* Zr diffusion along the coincidence interface of Cu(001) with TiN(001), 13:9 heterointerface supercell, azimuthal angle 33.7°, misfit strain of 1.5% and 1.5% accommodated in TiN: RPBE (remark: the same calculation in r2SCAN missed its lab check; an idealized interface) energy of the substitutional Zr above the most stable state of Zr there 0.09 eV, energy of the pair of substitutional Zr and a vacancy on Cu sites above the most stable state of Zr there 0.00 eV, energy of the Zr interstitial or interstitialcy above the most stable state of Zr there 0.16 eV